First-principles data

Compound	Space group	System	Method	d(In–As) of the most stretched bond at shear strain γ = 38.5% [Å]	d(In–As) of the most stretched bond at shear strain γ = 42% [Å]
InAs	F-43m, #216	pure shear stress on the (111) plane in the [11-2] direction	r²SCAN	2.721	2.731